Computed values

1. In₂BSbAs₂ (space group Imm2), (001) in-plane biaxial strain of -1.5%: HSE06@PBE computed minimum direct band gap 0.790 eV
2. ScAl₃N₄ (space group Pm): PBEsol ΔEf -1.52 eV/atom
3. AuAg₃ (space group Cmmm), +3% [001] uniaxial strain: PBE a 5.901 Å, cell parameter along the b axis 8.121 Å, lattice parameter c 2.995 Å, calculated density 12.04 g/cm3, average nearest-neighbor distance 2.922 Å, shortest Ag–neighbor distance in the first coordination shell 2.922 Å
4. moissanite-6H (silicon carbide): PET-OMat-S+D3(BJ) (machine-learned potential) total-energy difference E − E_P3m1 -0.53 meV/atom
5. TaAlCo₄ (space group F-43m): PBE cell volume per atom 12.1 Å³/atom
6. WCrP2Cl2 (space group P-6m2): rev-vdW-DF2 cell volume per atom 16.3 Å³/atom
7. BaCdPF (space group P4/nmm), (001) in-plane biaxial strain of +1.5%: LDA computed minimum direct band gap 0.843 eV
8. ScGaAl₂N₄ (space group Cm), -3% [010] uniaxial strain: r2SCAN CBM effective mass 0.30 mₑ
9. PbSi₅Ge₄C₂ (space group Cm), (001) in-plane biaxial strain of +1%: PET-OMat-S (machine-learned potential) cell volume per atom 19.4 Å³/atom
10. ZrNiSi₂ (space group Pmc2₁), (100) in-plane biaxial strain of +0.5%: PBEsol N(E) within ~0.2 eV of EF 0.571 states/eV per atom, E_strain 0.703 meV/atom, mean in-plane stress σ∥ (positive = tensile) 1.521 GPa
11. ScAlO₃ (scandium aluminate) (space group R3): PBE computed minimum direct band gap 4.575 eV
12. MnFeCo₄Ni₂ (space group P3m1), (0001) in-plane biaxial strain of -1%: r2SCAN N(E) within ~0.2 eV of EF 0.724 states/eV per atom, spin polarization near the Fermi level -53.47 %, largest single-site spin moment (m_max) 2.807 μB